Computed values

r²SCAN+rVV10 run on Na₂CaZnBi₂ (Pmc2₁) finished: closest Zn–Bi contact distance = 2.80 angstrom, closest Na–Bi contact distance = 3.09 angstrom, closest Ca–Bi contact distance = 3.23 angstrom
r2SCAN meta-GGA run on Pd₁₃Ag₃ (Amm2) finished: nearest-neighbour Pd–Pd distance = 2.76 angstrom, closest Pd–Ag contact distance = 2.77 angstrom
r²SCAN+rVV10 run on SbAs (R3̄m) finished: volume-normalized absorption cross section of a small nanosphere in water (400–700 nm) = 7.3 μm²/μm³, volume-normalized absorption cross section of a small nanosphere in water (700–1350 nm) = 2.8 μm²/μm³
r2SCAN meta-GGA run on Hf6AlN (R-3) finished: occupation n_5d per Hf atom = 2.9, Hf 5d-band center vs. EF (occupied states) = -1.76 eV, occupation n_3p per Al atom = 2.5, Al 3p-band center vs. EF (occupied states) = -2.37 eV, occupation n_2p per N atom = 4.1, N 2p-band center vs. EF (occupied states) = -5.36 eV